Computed values

According to LDA, Hf substituting for Zr (site 2 of 2) in ordered Zr0.8Ti0.2N in R-3m (25% Hf substitution) has a density of states within about 0.4 eV of the Fermi level of 0.352 states/eV per atom.
At the MS-B86bl level, In3Pd12W in P4/mmm shows a density of states within about 0.4 eV of the Fermi level of 0.531 states/eV per atom.
At the rev-vdW-DF2 level, a neutral Ru-on-Ir antisite defect in AlIrRuMo5 in Pmm2 (simulation box of 32 atoms) shows a density of states within about 0.4 eV of the Fermi level of 0.657 states/eV per atom.
According to r²SCAN, Pt2Cu3Al4 in P2/m has a density of states within about 0.4 eV of the Fermi level of 0.331 states/eV per atom.
According to GGA-PBEsol, GaAl3Ni4Y8 in I4/mmm has a density of states within about 0.4 eV of the Fermi level of 0.636 states/eV per atom and an energy of mixing from Y2NiGa and Y2NiAl in the P4/mmm structure of 1.479 meV/atom.
At the r²SCAN level, Y6FeSb2 in P-62m shows a density of states within about 0.4 eV of the Fermi level of 0.817 states/eV per atom, a spin polarisation near the Fermi level of -10.80 % and a largest spin moment on one atom of 2.481 μB.
According to HSEsol, Ir substituting for V in WV2O6 in P42/mnm (1 in 8) has a density of states within about 0.4 eV of the Fermi level of 0.001 states/eV per atom, a net spin moment of the cell of 14 μB and a largest spin moment on one atom of 1.637 μB.
According to r²SCAN, W substituting for Ta in CoTa2 in I4/mcm (1 out of 16) has a density of states within about 0.4 eV of the Fermi level of 0.861 states/eV per atom.
At the GGA-PBEsol level, Sn6Au3Ni2Co in C2/m shows a density of states within about 0.4 eV of the Fermi level of 0.484 states/eV per atom.
At the r2SCAN+rVV10 level, SrNiSn2Ge in I4mm shows a density of states within about 0.4 eV of the Fermi level of 0.309 states/eV per atom.
At the SOGGA level, a neutral As vacancy (site 1 of 2) in Y6As3TeS2 in C2/m (36-atom cell) shows a density of states within about 0.4 eV of the Fermi level of 0.395 states/eV per atom.
According to r²SCAN, In2Y7Se3 in C2/m has a density of states within about 0.4 eV of the Fermi level of 0.758 states/eV per atom.
According to HISS, Cu substituting for Nb in A15 IrNb3 (1 out of 24) has a density of states within about 0.4 eV of the Fermi level of 0.422 states/eV per atom.
According to mBEEF, V2Ti5HfN4 in Pm has a density of states within about 0.4 eV of the Fermi level of 0.543 states/eV per atom.
At the TASK level, In3AgZr5 in P63/mcm shows a density of states within about 0.4 eV of the Fermi level of 0.752 states/eV per atom.
According to r2SCAN+SOC, Au7Cu2 in P-31m has a density of states within about 0.4 eV of the Fermi level of 0.275 states/eV per atom.